At the RPBE level, Pt3NiSi4 (Pm) shows a N(E) within ~0.2 eV of EF of 0.287 states/eV per atom.